Calculated properties

Ta₄NbFe (C2/m)
functional: r2SCAN+rVV10
remark: doubtful: it includes the strain energy of another functional's geometry
energy of mixing from Ta5Fe and Nb5Fe in the C2/m structure: -16.97 meV/atom

Mg₂ScZn (I4/mmm), (1 0 0) surface plane, 11.3 Å thin film
functional: LDA
remark: doubtful: it includes the strain energy of another functional's geometry
surface energy: 1.21 J/m²

Zr₆NbRh₅ (C2/m), manganese-on-zirconium substitution (Mn_Zr) (next to 2 Nb and 6 Rh), 1 in every 12 substituted
functional: PBEsol
substitution energy: 1.29 eV

Ca₂Cu₃O₅ (Cmmm)
functional: PBEsol+DMFT
largest lasting moment of a d shell in the paramagnet: 0.345 μB
largest instantaneous moment of a d shell: 0.906 μB
mass enhancement of the quasiparticles: 3.152

La4PtSeTeS (Imma)
functional: r2SCAN+SOC
remark: doubtful: it includes the strain energy of another functional's geometry
formation energy: -1.84 eV per atom

AgTl₂AsSe₄ (P1), neutral hydrogen interstitial defect (Hᵢ), cell size N_atoms = 32
functional: PBEsol
largest shift of a host atom: 0.357 Å

ZrVGe (I4/mmm), (001) surface, 14.4 Å film
functional: r2SCAN
mean distance to the nearest neighbour: 2.648 Å
distance between the film's outermost nuclei: 11.87 Å
shortest distance between two atoms: 2.618 Å

ScPd2Ga (P63/mmc), (10-10) surface, 3.7 Å film
functional: PBEsol
work function: 3.97 eV

potassium tetraiodoaurate (P2₁/c)
functional: HISS
theoretical smallest direct gap: 1.394 eV

HfPdCuIn (F4̄3m), gold-on-palladium substitution (Au_Pd), 1 in every 8 substituted
functional: MACE-MPA-0 (machine-learned potential)
substitution energy: 0.67 eV

SrMgPd (Pnma), (1 0 0) surface plane, 15.0 Å thin film
functional: mBEEF
work function: 3.63 eV

TiMoS4 (Cm), sheet, 1 layer
functional: HSE06+D3(BJ)
remark: doubtful: this k-mesh is coarse for a metal
ionization energy: 6.54 eV

Hf₂Ti₂Ni₄SiGe₃ (Cm)
functional: SevenNet-l3i5 (machine-learned potential)
formation energy: -0.71 eV per atom

Y₂Pt₆Si (C2/m), (0 0 1) surface plane, 11.7 Å thin film
functional: vdW-DF3-opt1
work function: 4.95 eV

CaLaIr (Pnma), neutral iridium monovacancy (V_Ir), cell size N_atoms = 24
functional: PBEsol
density of states within about 0.4 eV of the Fermi level: 0.754 states/eV per atom

Pt₄CuAl₃ (Fmmm), (1 0 0) surface plane, 9.9 Å thin film
functional: PBEsol
work function: 4.95 eV